We ran DD-PBE0 on hydrogen interstitial in a-InGaZnO4 (remark: a learned potential made the glass; not checked against measurements) and found that its standard deviation over sites of the (+1/-1) transition level (only hydride configurations counted for charge -1) is 0.19 eV.

We ran DD-PBE0 on O-site Cl in amorphous In-Ga mixed oxide ([In]:[Ga] = 3:1) (remark: a learned potential made the glass; not checked against measurements; some sites trap no further electrons; some of its traps are shallow in r2SCAN, and may ionise in a larger cell) and found that its spread (1σ) of the +1/-1 defect transition level over sites is 0.41 eV.

We ran HSE06 (relaxed in HSE06) on interstitial H in amorphous In-Ga-Zn oxide (In:Ga:Zn = 2:1:3) (remark: a learned potential made the glass; not checked against measurements; the RPA puts such levels lower in energy; some of its traps are shallow in r2SCAN, and may ionise in a larger cell) and found that its spread (1σ) of the +1/-1 defect transition level over sites is 0.21 eV and its standard deviation of the (+1/-1) charge transition level over sites, after any downhill hop in each charge state is 0.22 eV.